DFT results

When trigonal Mo2CrNbN4 (space group P-3m1) is calculated with hybrid DFT (HSE06), the theoretical band gap is 0.00 eV.

We ran WC on α-Co (space group P63/mmc) (remark: doubtful) and found that its mean Fermi velocity is 3.455 10⁵ m/s.

We ran MACE-MPA-0 (machine-learned potential) on LaLuCu2O6 (space group R32) and found that its volume is 11.3 Å³/atom.

In experiments on unstrained PuSb (Fm-3m), the ordered moment is 0.63 μB (for Pu). We ran DFT (r2SCAN) on rocksalt PuSb (+2.25% biaxial strain parallel to (001)) and found that its density of states within about 0.2 eV of the Fermi level is 1.348 states/eV per atom, its mean Fermi velocity is 1.529 10⁵ m/s, its spin polarisation near the Fermi level is 97.84 %, its largest spin moment on one atom is 4.950 μB, its energy relative to the unstrained cell is -10.80 meV/atom and its mean in-plane stress, positive in tension is 2.873 GPa.

When Y2CoCuO6 (space group R-3) is calculated with M06-SX, the magnetic moment is 0.20 μB/atom.

When tetragonal HgMg4S5 (space group I-4) (+4.5% [110] uniaxial strain, lateral dimensions fixed) is calculated with DFT-PBEsol, the electron effective mass is 0.25 m_e.

We ran PET-OMat-S (machine-learned potential) on Ta2Al3 (space group Cmcm) (at 10 GPa) and found that its volume is 15.5 Å³/atom.

We ran hybrid DFT (HSE06) on triclinic In5AlAs2P4 (space group P1) (-0.5% biaxial strain parallel to (010)) and found that its lattice constant a is 7.159 Å, its lattice constant b is 7.194 Å, its lattice constant c is 7.954 Å, its density is 4.764 g/cm³, its mean distance to the nearest neighbour is 2.484 Å and its shortest distance from As to its first shell of neighbours is 2.469 Å.

We ran SevenNet-0 (machine-learned potential) on Ti3WCu3 (space group R3m) (remark: doubtful: it relaxed to a cell whose proportions differ from the given one's by over 8%) and found that its lowest optical phonon at the zone centre (negative if imaginary) is 31.75 cm⁻¹.

When trigonal GaAlPAs (space group P3m1) (+3% biaxial strain parallel to (0001)) is calculated with DFT-PBEsol (remark: doubtful), the mean electronic relative permittivity is 11.32 and the long-wavelength refractive index (mean over directions) is 3.365.

We ran WC on rhombohedral PbZrO3 (space group R-3) (+1% strain applied along the [0001] axis) and found that its theoretical band gap is 2.87 eV.

We ran hybrid DFT (HSE06) on Sc3SnO (space group Pm-3m) and found that its volume is 17.4 Å³/atom.

We ran DFT-PBEsol on rhombohedral Ru5Al2 (space group R-3m) and found that its volume is 13.6 Å³/atom.

When Hf4Sb2AsP (space group P-3m1) is calculated with DFT-PBEsol, the bulk modulus is 127 GPa.

When orthorhombic CaGaNO (space group Pca21) is calculated with DFT (r2SCAN), the onset of strong absorption (10 per μm) is 4.312 eV, the refractive index at 589 nm is 2.158, the refractive index at 193 nm is 2.391 and the extinction coefficient at 193 nm is 0.908.

When orthorhombic BiCN2F (space group Cmcm) is calculated with DFT-PBEsol, the static dielectric constant is 120.8.

When ScBi2S4 (space group R-3m) is calculated with rVV10, the lowest optical phonon at the zone centre (negative if imaginary) is 22.02 cm⁻¹.

When orthorhombic Ca2CdPSb (space group Cmc21) (+1% strain applied along the [100] axis) is calculated with DFT (r2SCAN), the longest distance from Ca to its first shell of neighbours is 3.628 Å and the mean transverse strain is -0.317 %.

When triclinic AlIn2Se3 (space group P1) (+2.4% strain applied along the [010] axis) is calculated with GW (G0W0 from r²SCAN), the theoretical band gap is 1.92 eV.

When Ta3V4 (space group I4/mmm) is calculated with MACE-MPA-0 (machine-learned potential), the shear modulus (Hill average) is 34.32 GPa, the Young's modulus (Hill average) is 96.62 GPa, the elastic constant C11 is 261.3 GPa, the elastic constant C12 is 132.6 GPa, the elastic constant C13 is 129.6 GPa and the elastic constant C33 is 262.1 GPa.

When monoclinic ScSbSe3 (space group P21/m) (+1.6% biaxial strain parallel to (001)) is calculated with SevenNet-l3i5+D3(BJ) (machine-learned potential), the energy relative to the unstrained cell is 2.932 meV/atom and the mean in-plane stress, positive in tension is 1.121 GPa.

When tetragonal Au2CuPbS4 (space group I-42m) is calculated with DFT-PBEsol, the density of states within about 0.2 eV of the Fermi level is 0.616 states/eV per atom.

When orthorhombic Ba7Y3O2 (space group Cmmm) is calculated with DFT (r2SCAN) (remark: doubtful: it relaxed to a cell whose proportions differ from the given one's by over 8%), the elastic Debye temperature is 120.9 K.

We ran SevenNet-0+D3(BJ) (machine-learned potential) on Ga4TeS3 (space group Pm) (P1 order with 39% unlike pairs) and found that its formation energy is -0.60 eV/atom.